1. bare TiN(100), reaction MoO2Cl2 → MoO2Cl2* (between the inhibitors) at a full inhibitor layer of 2,2,6,6-tetramethyl-3,5-heptanedione (enol) (bound by Hthd → C11H19O2* + ½ H2; 1.7 per nm²), 1.78 nm² cell: r2SCAN+rVV10 (remark: not checked against measurements; its electronic state is in doubt) reaction energy with the products still adsorbed, referenced to the separated reactants -3.92 eV
2. amorphous HfO2 with 6.7 OH per nm², reaction O-H* + Hf(OiPr)4 → O-Hf(OiPr)3* + iPrOH (Hf(OiPr)4 = tetraisopropoxohafnium) at a full inhibitor layer of (dimethylamino)trimethylsilane (bound by SiMe3(NMe2) + H* → SiC3H9* + C2H7N; 2.5 per nm²), 1.19 nm² cell: ωB97M-V//r2SCAN+rVV10 (remark: not checked against measurements; a surface atom is drawn up, over an unknown barrier; one patch of a glass that a learned potential made) reaction energy with the products still adsorbed, referenced to the separated reactants -0.57 eV, reaction energy between isolated reactants and isolated products 0.24 eV
3. bare ruthenium(0001), HfCl4 adsorbed on a full inhibitor layer of imidazole (bound by imidazole → C3H3N2* + ½ H2; 4.4 per nm²), less one molecule per cell,, 1.57 nm² surface unit cell, gas-phase pressure of 10 Pa: transition-state theory on rev-vdW-DF2//r2SCAN+rVV10 (remark: not checked against measurements; with estimated vibrations) log10 of the equilibrium fractional coverage by the intact molecule at 250 °C, ignoring reactions 0.0
4. bare tungsten(110), bis(ethylbenzene)molybdenum adsorbed on a full inhibitor layer of butanethiol (bound by BuSH → C4H9S* + ½ H2; 6.1 per nm²), simulation cell cross-section 1.48 nm²: rev-vdW-DF2//r2SCAN+rVV10 (remark: not checked against measurements; a structure isn't fully relaxed) molecular adsorption energy, E(surface + molecule) − E(surface) − E(molecule) -0.49 eV
5. amorphous Al2O3 with 7.2 OH per nm², MoO2Cl2 adsorbed on a full inhibitor layer of (dimethylamino)dimethyl(3,3,3-trifluoropropyl)silane (bound by SiMe2(C2H4CF3)(NMe2) + H* → SiC5H10F3* + C2H7N; 1.8 per nm²), 1.11 nm² cell: transition-state theory on HSE06-D3(BJ)//r2SCAN+rVV10 (remark: not checked against measurements; one patch of a glass that a learned potential made; the slab has a lower form; with estimated vibrations) log10 of the rate coefficient for molecular desorption in s⁻¹ at 250 °C 13.0
6. bare Cu(111), reaction [C8H17O3P]H* + RuO4 → [C8H17O3P]RuO3(OH)* at a full inhibitor layer of octylphosphonic acid (bound by OctPO3H2 → PC8H18O3* + ½ H2; 5.4 per nm²), less one molecule per cell,, 1.48 nm² cell, gas at 10 Pa: transition-state theory on r2SCAN+rVV10 (remark: not checked against measurements; from a constrained structure, not a true saddle; the rate leaves out the wait in a deeper state, so may be far too fast; the reference layer relaxed to a lower form; the top may be a constrained point on the way into the layer; with estimated vibrations) log10 of the net turnover frequency in s⁻¹ at 150 °C, neglecting competing reactions 2.7, log10 of the net turnover frequency in s⁻¹ at 250 °C, neglecting competing reactions 2.3, log10 of the net turnover frequency in s⁻¹ at 350 °C, neglecting competing reactions 2.0
7. bare molybdenum(110), reaction CH3O3S* → CH3O2S* + O* at a full inhibitor layer of methanesulfonic acid (bound by MeSO3H → CH3SO3* + ½ H2; 5.9 per nm²), simulation cell cross-section 1.54 nm²: rev-vdW-DF2//r2SCAN+rVV10 (remark: r2SCAN+rVV10 missed its lab check on layers' densities and losses; the products may lie far above their lowest places) reaction energy to the adsorbed products 0.24 eV
8. methylated a-SiO<sub>2</sub> representing SiOCH, with surface densities of 2.8 nm⁻² for Si-CH<sub>3</sub> and 1.4 nm⁻² for OH, bis(hexafluoroacetylacetonato)copper adsorbed, simulation cell cross-section 2.90 nm²: optB88-vdW//r2SCAN+rVV10 (remark: not checked against measurements; one patch of a glass that a learned potential made; the slab may have a lower form) molecular adsorption energy, E(surface + molecule) − E(surface) − E(molecule) -1.50 eV
9. bare W-terminated (0001) surface of WC, bis(cyclopentadienyl)ruthenium adsorbed, simulation cell cross-section 0.88 nm²: rev-vdW-DF2//r2SCAN+rVV10 (remark: not checked against measurements; a lower, reacted state exists; the adsorbed molecule has a nearly broken bond) molecular adsorption energy, E(surface + molecule) − E(surface) − E(molecule) -2.11 eV
10. amorphous WO3 with 4.1 OH per nm² (a model of tungsten's native oxide), carrying the product of O-H* + MoCp2H2 → O-MoH2(C5H5)* + CpH, reaction MoH2(C5H5)* + H2 → MoH3(C5H5)* + H* (with that H on an atom that held the fragment), 1.46 nm² surface unit cell, gas-phase pressure of 10 Pa: transition-state theory on optB88-vdW//r2SCAN+rVV10 (remark: not checked against measurements; a higher saddle may lie on the way; an unconfirmed saddle; its electronic state is in doubt; one patch of a glass that a learned potential made) log k<sub>b</sub> (base 10, backward reaction, s⁻¹) at 250 °C 4.8
11. β-Si3N4(0001) with 6.0 Cl and 6.0 NH per nm², reaction Cl* + HfCp(NMe2)3 → NMe2* + Hf(C5H5)Cl(NMe2)2 (HfCp(NMe2)3 = (cyclopentadienyl)tris(dimethylamido)hafnium), 1.50 nm² cell: r2SCAN+rVV10 net Bader charge of the reacting Si atom at the TS 3.05 e, net Bader charge of the reacting Cl atom at the TS -0.75 e, net Bader charge of the reacting Hf atom at the TS 2.35 e, net Bader charge of the reacting N atom at the TS -1.24 e
12. 2×1 reconstruction of the Si<sub>0.5</sub>Ge<sub>0.5</sub> (100) surface terminated with one hydrogen per dimerized atom, GeCl4 adsorbed, simulation cell cross-section 1.22 nm²: r2SCAN+rVV10 (remark: not checked against measurements; one random arrangement of the alloy) molecular adsorption energy, E(surface + molecule) − E(surface) − E(molecule) -0.35 eV
13. bare platinum(111), reaction HfCl4 → HfCl3* + Cl* at a full inhibitor layer of pyridine (bound by pyridine → C5H4N* + ½ H2; 4.2 per nm²), less one molecule per cell,, 1.67 nm² surface unit cell, gas-phase pressure of 10 Pa: transition-state theory on optB88-vdW//r2SCAN+rVV10 (remark: not checked against measurements; from a constrained structure, not a true saddle; the inhibitors move aside, over an unknown barrier; the top may be a constrained point on the way into the layer; with estimated vibrations) Arrhenius activation energy referenced to the adsorbed state at 250 °C 0.51 eV, log k (base 10, k in s⁻¹) for the surface reaction from the adsorbed state at 250 °C 8.6, log k<sub>b</sub> (base 10, backward reaction, s⁻¹) at 250 °C 5.9, log10 of the forward turnover frequency in s⁻¹ at 250 °C, neglecting the reverse reaction 3.6
14. amorphous-like RuO<sub>2</sub> layer on Ru(0001) with 3.8 surface OH per nm² (modelling Ru's native oxide), reaction O-H* + HfCpCl3 → O-HfCl3* + CpH (HfCpCl3 = trichloro(cyclopentadienyl)hafnium), simulation cell cross-section 1.57 nm²: optB88-vdW//r2SCAN+rVV10 (remark: r2SCAN+rVV10 missed its lab check on barriers; a structure isn't fully relaxed; includes a change of the surface's moments; its electronic state is in doubt; one patch of a glass that a learned potential made) surface reaction barrier starting from the adsorbed state 1.02 eV
15. GaN(0001), with OH on three in four of the top Ga atoms and H2O on the rest, reaction O-H* + RuO4 → O-RuO3(OH)*, 1.05 nm² cell, gas at 10 Pa: transition-state theory on HSE06-D3(BJ)//r2SCAN+rVV10 (remark: r2SCAN+rVV10 missed its lab check on sticking probabilities; a higher saddle may lie on the way; a lower path may exist; its electronic state is in doubt; other bonds change too; the polar slab has an unscreened field; the product can fall back, so it assumes a further step that takes 1 s; the slab has a lower form) log10 of the net turnover frequency in s⁻¹ at 150 °C, neglecting competing reactions -18.6, log10 of the net turnover frequency in s⁻¹ at 250 °C, neglecting competing reactions -17.5, log10 of the net turnover frequency in s⁻¹ at 350 °C, neglecting competing reactions -16.8, log10 of the net turnover frequency in s⁻¹ at 450 °C, neglecting competing reactions -16.3
16. amorphous MoO3 with 4.1 OH per nm² (a model of molybdenum's native oxide), reaction O-H* + Hf(NMe2)4 → O-Hf(NMe2)3* + HNMe2 (Hf(NMe2)4 = tetrakis(dimethylamido)hafnium) at a full inhibitor layer of 3-hexyne (bound by hexyne + H* → C6H11*; 2.7 per nm²), less one molecule per cell,, 1.46 nm² cell, gas at 10 Pa: transition-state theory on HSE06-D3(BJ)//r2SCAN+rVV10 (remark: not checked against measurements; a surface atom is drawn up, over an unknown barrier; from a constrained structure, not a true saddle; one patch of a glass that a learned potential made; with estimated vibrations) log k (base 10, k in s⁻¹) for the surface reaction from the adsorbed state at 250 °C 12.7, log k<sub>b</sub> (base 10, backward reaction, s⁻¹) at 250 °C 5.2, log10 of the reactive uptake coefficient at 250 °C 0.0